Computed values

Calculations on W4As4IBr3 (Pm, monoclinic) with r²SCAN (remark: doubtful: it includes the strain energy of another functional's geometry) yield a ΔE_mix vs. Pm WAsI and Pm WAsBr of 6.528 meV/atom.